According to DD-r2SCANH, monoclinic Li₅InO₄ (space group P2/m) has a calculated band gap of 6.53 eV.

At the SevenNet-0 (machine-learned potential) level, tetragonal Y₅Zn (space group P4/mmm) (remark: without LO-TO splitting) shows a highest phonon wavenumber at q = 0 (without LO–TO splitting) of 121 cm-1.

According to WC, tetragonal cadmium silicon phosphide (space group I4̄2d) has a calculated Eg^dir of 1.289 eV. As measured, it has a smallest direct gap of 2.75 eV (chalcopyrite, 300 K, A, B, C transitions unresolved, electroreflectance).

According to HSE06, hexagonal Y₃PdIn₂Al₃ (space group P6̄2m) (remark: doubtful: it includes the strain energy of another functional's geometry) has a formation energy from the elements of -0.77 eV atom⁻¹.

At the HSE06 level, La2Ni2GaAs (space group P-6m2) shows a calculated band gap of 0.00 eV.

According to HSE06, Nb3C2P (space group P63/mmc) has a N(E) within ~0.4 eV of EF of 0.355 states/eV per atom.

At the PBEsol level, tetragonal Ag₂CdSnTe₄ (space group I4̄2m) shows a formation energy from the elements of -0.15 eV atom⁻¹.

According to r²SCAN, monoclinic Cu₂GaAlTe₂Se₂ (space group C2) has an average Te-site bond length (4 nearest neighbors) of 2.583 Å.